Computed values

| Compound | Symmetry | System | Method | Remark | Defect formation energy [eV] |
|---|---|---|---|---|---|
| Ta3Nb5 | P4/mmm | neutral missing tantalum atom (site 2 of 2), 32-atom host supercell, Nb-rich regime | PBEsol | - | 3.03 |
| YPd9In2 | P4/mmm | neutral missing palladium atom (site 2 of 4), relative to the pure elements, supercell of 24 atoms | TM | doubtful: it includes the strain energy of another functional's geometry | 1.56 |
| HfPd6Al | P4/mmm | neutral missing aluminum atom, relative to the pure elements, supercell of 32 atoms | PET-OMat-S (machine-learned potential) | - | 3.52 |
| LiH3Se2O6 | P1 | neutral interstitial selenium, relative to the pure elements, supercell of 72 atoms | r2SCAN | - | 2.51 |